When RbLiTeO₃·2H₂O (P1) is calculated with r²SCAN shifted to the HSE06 gap, the refractive index at long wavelengths is 1.63, the electronic permittivity is 2.65, the refractive index at 589 nm is 1.65, the birefringence at long wavelengths is 0.073, the birefringence at 589 nm is 0.081 and the Abbe number is 37.